amorphous In-Ga-Zn oxide (In:Ga:Zn = 3:1:1), Ga atom (with a share of the trapped electrons; neighbours O at 1.85, 1.86 and 1.90 Å; nearest metal Ga at 2.34 Å; 5.69 Å from the defect) at interstitial H (charge -1; as a hydroxyl; nearest metals Ga at 2.5 Å, In at 2.7 Å, In at 3.0 Å, In at 3.0 Å and In at 3.3 Å) / HSE06 on r2SCAN geometries (remark: such values missed their lab check; a learned potential made the glass; it may ionize in a larger cell; metals trap two of the electrons, and in HSE06 such forms are almost never as stable as charge +1; includes a lasting rearrangement of the glass; the sign means little, as η is near 1) / ⁷¹Ga quadrupole coupling constant (C_Q) -11.5 MHz / asymmetry parameter of the nuclear quadrupole interaction 0.93
aqueous Si-O scission with HF as the etching species (Si(OSiH₃)₃-OH cluster for SiO₂), 3 extra explicit H2O, [etchant] = 1 M, associative pathway / PBE0-D3(BJ)/SMD//B3LYP-D4 (remark: this method missed its lab check; the change with temperature is unreliable) / common logarithm of the transition-state theory (TST) rate per bond per second in 1 molar etchant at 80 °C 1.7
the gas-phase dissociative electron attachment e⁻ + TeOF3 → TeF3⁻ + O / ωB97M-V//ωB97X-D3(BJ) (remark: not checked against measurements) / thermodynamic threshold energy at 0 K -0.11 eV
AlMe2Cl adsorbed on β-Si3N4(0001) with 6.0 OH and 6.0 NH per nm², associative (non-dissociative) adsorption at 0.67 nm⁻² / ωB97M-V//r2SCAN+rVV10 (remark: not checked against measurements; the surface is metastable, as it has a lower form; a bond of the surface opens) / adsorption energy relative to ½ [AlMe2Cl]2 -0.88 eV
non-crystalline InGaZnO₄, O atom (bonded to 1 In and 2 Ga; 3.06 Å from the defect) at an O vacancy (charge 0; the missing O was bonded to 3 In and 1 Ga; nearest metals In at 1.8 Å, In at 2.0 Å, In at 2.2 Å, Ga at 2.4 Å and Ga at 3.3 Å) / LAK on r2SCAN geometries (remark: such values missed their lab check; a learned potential made the glass) / ¹⁷O quadrupolar coupling constant C_Q 4.88 MHz
cubic Sc₂O₃, F replacing O (FO), charge -1, atom: O with 4 Sc at 2.02 to 2.10 Å, 4.3 Å from the defect / r2SCAN ΔSCF (remark: such values missed their lab check) / binding-energy shift of the O 1s photoemission peak from its position in the defect-free material -0.41 eV / initial-state contribution to the O 1s core-level shift relative to the perfect crystal -0.36 eV / ΔEB(O 1s) due to final-state effects (vs. the pristine host) -0.05 eV
clean Si-Co-Si trilayer-terminated CoSi₂(111), surface Si atom (bonded to H, 3 Co and 2 Si, and to Ge of the adsorbate; 0.1 Å below the adsorbate-free surface's top heavy atom) beside reacted GeH4 (split into GeH2 (on Co and Si) and 2 × H (on Si)), 0.91 nm⁻² coverage / PBEsol ΔSCF on r2SCAN+rVV10 geometries (remark: its lab check passed, but had no case like this; other products may be lower) / Si 2p3/2 BE (vs. EF, one-point calibration to experiment) 99.57 eV / Si 2p3/2 BE shift from the substrate signal 0.00 eV
one Mo atom on free-standing monolayer 1H-MoS2 with one S vacancy in the upper face, at 6% biaxial tension, at the transition state for passing through / r2SCAN+rVV10 / deformation energy, E_def, of the 2D sheet 1.87 eV
RuO₂* → RuO* + O* on Ru(0001) / rev-vdW-DF2 / transition-state Ru–O bond length for the bond being broken 2.40 Å / absolute value of the transition-state imaginary frequency, frozen slab 125 cm^-1 / net Bader charge of the adsorbate at the transition state -1.31 e / zero-point energy correction to the forward activation energy -0.02 eV
tetragonal (P42/nmc) ZrO2 with Mg on 3.12% of the cation sites and compensating vacancies on 1.56% of the O sites, clamped to the polar phase's (001) plane at -3% biaxial strain, in its own lowest orientation, one quasi-random Zr31MgO63 cell / DFT (LDA) (remark: not checked against measurements) / pseudocubic short-axis length 4.864 Å / intermediate pseudocubic lattice constant 5.047 Å / longest cell edge in the pseudocubic setting 5.139 Å
amorphous Al₂O₃ bearing 7.2 OH groups per square nanometer, surface O atom (bonded to H and Al, and to Si of the adsorbate; 0.2 Å below the adsorbate-free surface's top heavy atom) beside intact adsorbed SiF2, 0.90 nm⁻² coverage / r2SCAN ΔSCF on r2SCAN+rVV10 geometries (remark: its lab check passed, but had no case like this; one small patch, and a learned potential made the glass; the surface is metastable, as it has a lower form; a bond of the surface opens) / binding energy Eb of the oxygen 1s level with respect to the vacuum level of the surface without adsorbates (calibrated to one measured line) 538.42 eV / O 1s BE shift from the substrate signal 2.39 eV / O 1s core-level shift excluding final-state screening, relative to the same line of the substrate 1.63 eV / final-state term of ΔEB(O 1s) relative to the substrate peak 0.76 eV
non-crystalline In₂O₃, O atom (bonded to 4 In; 3.29 Å from the defect) at interstitial H (charge -1; as a hydroxyl; nearest metals In at 2.7 Å, In at 2.8 Å, In at 2.9 Å, In at 3.0 Å and In at 3.1 Å) / LAK on r2SCAN geometries (remark: such values missed their lab check; a learned potential made the glass; it may ionize in a larger cell; metals trap two of the electrons, and in HSE06 such forms are almost never as stable as charge +1) / ¹⁷O quadrupolar coupling constant C_Q -1.89 MHz
clean (100) surface of TiN, bis(cyclopentadienyl)ruthenium adsorbed on a full inhibitor layer of butanal (bound by butanal → C4H7O* + ½ H2; 5.6 per nm²), 1.78 nm² supercell / transition-state theory on r2SCAN+rVV10 (remark: not checked against measurements; with estimated vibrations) / kB T² d ln k_des/dT for molecular desorption at 250 °C 0.51 eV / log10 of the attempt frequency for molecular desorption in s⁻¹ at 250 °C 16.3 / log10 of the first-order rate constant for molecular desorption in s⁻¹ at 150 °C 10.2 / log10 of the first-order rate constant for molecular desorption in s⁻¹ at 250 °C 11.4 / log10 of the first-order rate constant for molecular desorption in s⁻¹ at 350 °C 12.1
amorphous 4:2:3 indium-gallium-zinc oxide, O atom (bonded to 3 In and 1 Zn at 2.00 to 2.23 Å), quenched, defect-free, sample ID 5 / r2SCAN with semicore states (remark: such values missed their lab check; a learned potential made the glass; the sign means little, as η is near 1) / ¹⁷O quadrupolar coupling constant C_Q -2.39 MHz
amorphous 10:1:1 indium-gallium-zinc oxide, O atom (bonded to 2 In and 1 Ga; to 3 In and 1 Ga without the defect; 2.27 Å from the defect) at an O vacancy (charge 0; the missing O was bonded to 2 In and 1 Ga; nearest metals In at 1.7 Å, In at 1.8 Å, Ga at 2.2 Å, In at 3.6 Å and Zn at 3.8 Å) / LAK on r2SCAN geometries (remark: such values missed their lab check; a learned potential made the glass; it may ionize in a larger cell) / ¹⁷O quadrupolar coupling constant C_Q 5.12 MHz
Si–N bond cleavage by aqueous HF₂⁻ in the silicon nitride cluster model Si(NHSiH₃)₂F-NHSiH₃, 3 extra explicit H2O, [etchant] = 1 M, associative pathway / DLPNO-CCSD(T)/CBS//B3LYP-D4 plus ωB97M-V/SMD solvation (remark: this method missed its lab check; ωB97M-V's Si-N barriers are far below those from measured etch rates) / ΔG‡ at 25 °C (maximum rise in G from the reactants or any prior minimum) 44.0 kJ/mol / common logarithm of the transition-state theory (TST) rate per bond per second in 1 molar etchant at 25 °C 5.1
NiSi₂ (space group Fm-3m), freestanding 0.76 nm (110) film, [1-10] transport, 4 ML slab, 300 K / PBEsol on rescaled r2SCAN geometries (remark: not checked against measurements) / Sharvin conductance per width GSh/W at a Fermi-level offset of -0.2 eV 3.93 G₀/nm / Sharvin conductance per width GSh/W at a Fermi-level offset of -0.1 eV 4.28 G₀/nm / Sharvin conductance per width GSh/W at a Fermi-level offset of +0.1 eV 5.26 G₀/nm / Sharvin conductance per width GSh/W at a Fermi-level offset of +0.2 eV 5.44 G₀/nm
pseudomorphic Mo/Ir(111), 3-monolayer film / r2SCAN+rVV10 / electron work function 5.23 eV / nearest-neighbor distance from the first layer to substrate Ir 2.67 Å / net atomic charge from Bader analysis, per first-layer atom 0.37 e / magnitude of the topmost atomic layer's Hirshfeld magnetic moment per atom (spin only) 0.00 μ_B / surface-layer d-band centre with respect to the Fermi level 0.01 eV
D022-TiGa₃ / DFT-PBEsol (remark: not checked against measurements) / total Fermi surface area, summed over both spins 21.4 Å⁻² / ⟨vF⟩ 6.30 ×10⁵ m/s / g(EF), electronic density of states per atom at the Fermi level 0.345 states/(eV atom)
bare W(110), reaction Ru(dmbd)(CO)3 → C9H9O3Ru* + H* (by C-H scission; Ru(dmbd)(CO)3 = tricarbonyl(2,3-dimethylbutadiene)ruthenium), 1.13 nm² cell / r2SCAN+rVV10 / Bader charge on the reacting C atom in the transition state -0.60 e / Bader charge on the reacting H atom in the transition state -0.17 e
the gas-phase reaction Al(C2H5)2(EtCp) → Al(C2H5)2(CH3) + cyclo[C(CH2)CHCHCHCH] / r2SCAN+rVV10//PBE0-D3(BJ) (remark: the same calculation in ωB97M-V missed its lab check on main-group barriers; a bond opens before this saddle, over an unknown barrier) / transition-state enthalpy relative to reactants at 298 K, one step 170.2 kJ/mol
gas-phase reaction CoCp(CO) + Si(OH)(OSiH3)3 → CoH(OSi(OSiH3)3)Cp(CO), second reactant: a molecular model of a lone silanol; surface modeled: silica / PW6B95-D3(BJ)//ωB97X-D3(BJ) (remark: not checked against measurements) / activation enthalpy ΔH‡ at 298 K for the singlet pathway from isolated reactants 84.0 kJ/mol
amorphous TiO₂ surface bearing 4.1 OH groups per nm², reaction [C5H5N]H* + Ru(EtCp)2 → [C5H5N]Ru(EtCp)* + EtCpH (Ru(EtCp)2 = bis(ethylcyclopentadienyl)ruthenium) at a full inhibitor layer of pyridine (bound by pyridine + H* → C5H6N*; 1.4 per nm²), 1.46 nm² surface unit cell, gas-phase pressure of 10 Pa / transition-state theory on optB88-vdW//r2SCAN+rVV10 (remark: not checked against measurements; one patch of a glass that a learned potential made; the reference layer relaxed to a lower form; with estimated vibrations) / log10(k/s⁻¹) from the adsorbed state at 250 °C -11.4
amorphous 3:2:1 indium-gallium-zinc oxide, In atom (neighbours O at 2.14, 2.14, 2.19, 2.20 and 2.31 Å; H at 1.86 Å; nearest metal Ga at 3.01 Å; 1.86 Å from the defect) at an O vacancy holding one H (charge +1; as H on metal; the missing O was bonded to 3 In and 1 Ga; nearest metals Ga at 2.1 Å, In at 2.2 Å, In at 2.3 Å, In at 2.6 Å and Zn at 3.6 Å) / HSE06 ΔSCF on r2SCAN geometries (remark: not checked against measurements; a learned potential made the glass; without the cell's charged background, about 0.2 eV higher per unit of positive charge) / In 3d binding energy relative to the average for indium in the defect-free film -0.03 eV
aqueous equilibrium [WO4]²⁻ + H3PO4 + H2O ⇌ [WO2(HPO4)(OH)2(H2O)]²⁻, ligand, in any protonation state: phosphate / DLPNO-CCSD(T)/CBS//B3LYP-D4 plus ωB97M-V/SMD solvation with no outer waters (remark: not checked against measurements, and ωB97M-V/SMD's mean absolute error on binding constants is 8.1 log units) / logarithm of the equilibrium constant (log_10 K) at 25 °C 7.6
extra Ru atom in borosilicate glass with four B to 15 Si, q = +3, midgap Fermi level, mean over the most stable site in each supercell / DD-PBE0 on r2SCAN geometries (remark: not checked against measurements; the glass is a bond-switching model) / solution energy (atomic Ru reference) 3.91 eV
amorphous 1:3:2 indium-gallium-zinc oxide, Zn atom (bonded to 4 O; to 5 O without the defect; 2.59 Å from the defect) at an O vacancy (charge 0; the missing O was bonded to 2 In, 1 Ga and 1 Zn; nearest metals In at 1.4 Å, Ga at 1.6 Å, In at 2.5 Å, Zn at 2.6 Å and Ga at 3.7 Å) / DFT-r2SCAN (remark: not checked against measurements; a learned potential made the glass; with the core hole its sign may differ) / initial-state ΔBE(Zn 1s) vs. the Zn mean in the defect-free film 0.18 eV / Zn 1s binding energy shift without final-state effects, relative to the same atom in the absence of the defect 0.21 eV
4H-SiC, Cu replacing Si (CuSi), hexagonal Si site, spin moment 3 μB in charge state 0 and 2 μB in charge state -1 / r2SCAN + one-dimensional multiphonon theory with HSE06 coupling (remark: other routes probably dominate; such values missed their lab check badly, and real capture can be far faster) / direct MPE hole capture cross section at 300 K (initial charge -1) 3.1e-20 cm²
mono-F-terminated Si(100)-(2×1) (one F bonded to each dimer atom), etch step H(g) → H (on its neighbour Si), with the surface's Si-Si parted (the first reaction of H• near the Si-Si back bond of (*Si)2(*SiF)SiF), 1.18 nm² surface cell / r2SCAN+rVV10 / zero-point energy correction to the reaction energy, from separated reactants to product 0.18 eV
dried amorphous SiO2, with strained, exposed Si and 1.4 free OH per nm², surface O atom (bonded to H and Si; 0.8 Å below the adsorbate-free surface's top heavy atom) beside reacted hexafluoroacetylacetone (enol) (split into C5HF6O2 (on Si) and H (on O)), coverage 0.69 per nm² / r2SCAN ΔSCF on r2SCAN+rVV10 geometries (remark: its lab check passed, but had no case like this; one small patch, and a learned potential made the glass; the surface is metastable, as it has a lower form; other products may be lower) / binding energy Eb of the oxygen 1s level with respect to the vacuum level of the surface without adsorbates (calibrated to one measured line) 538.28 eV / O 1s BE shift from the substrate signal 0.11 eV / O 1s core-level shift excluding final-state screening, relative to the same line of the substrate -0.42 eV / final-state term of ΔEB(O 1s) relative to the substrate peak 0.53 eV
bare Cu(111) surface, bis(cyclopentadienyl)dihydridomolybdenum adsorbed, 0.88 nm² supercell / rev-vdW-DF2//r2SCAN+rVV10 (remark: this method missed its lab check on desorption) / adsorption energy for molecular (undissociated) adsorption, negative if favorable -1.09 eV
wurtzite AlN with Zn on 25% of the cation sites and Mo on 8.33% of the cation sites, stress-free, one quasi-random Al32Zn12Mo4N48 cell / DFT-PBEsol (remark: not checked against measurements) / unit-cell edge length a 3.173 Å / cell parameter c 5.080 Å